Computed values

1. Zr0.75Hf0.25VSi in P4/nmm, random alloy: r2SCAN volume per atom 16.2 Å³ per atom